{"formula": "elementary step COOH* + * → CO2* + H* on Ru(10-15)", "xc": "harmonic transition-state theory on r²SCAN+rVV10//rev-vdW-DF2", "remark": "the same calculation in rev-vdW-DF2 missed its lab check on barriers", "log10 of the forward rate constant in s⁻¹ (200 °C)": 7.2, "log10 of the forward rate constant in s⁻¹ (300 °C)": 8.2, "log10 of the forward rate constant in s⁻¹ (400 °C)": 9.0, "log10 of the backward rate constant in s⁻¹ (300 °C, per site at unit coverages)": 0.6}
{"formula": "the reaction MoCp2Cl2* + BH2* → MoCp2Cl* + BH2Cl* on Mo(110)", "xc": "harmonic transition-state theory on r²SCAN+rVV10//rev-vdW-DF2", "remark": "the same calculation in rev-vdW-DF2 missed its lab check on barriers; the barrier may be far too high, as the path may not begin at the reactant's lowest pose", "log10 of the forward rate constant in s⁻¹ (200 °C, per site at unit coverages)": -7.0, "log10 of the forward rate constant in s⁻¹ (300 °C, per site at unit coverages)": -3.6, "log10 of the forward rate constant in s⁻¹ (400 °C, per site at unit coverages)": -1.1, "log10 of the backward rate constant in s⁻¹ (300 °C, per site at unit coverages)": -23.6}
{"formula": "decomposition of adsorbed CCCC to adsorbed CCC and adsorbed atomic carbon on the Rh(211) surface", "xc": "harmonic transition-state theory on RPBE//rev-vdW-DF2", "log10 of the forward rate constant in s⁻¹ (200 °C)": 1.5, "log10 of the forward rate constant in s⁻¹ (300 °C)": 3.6, "log10 of the forward rate constant in s⁻¹ (400 °C)": 5.1, "log10 of the backward rate constant in s⁻¹ (300 °C, per site at unit coverages)": 0.4}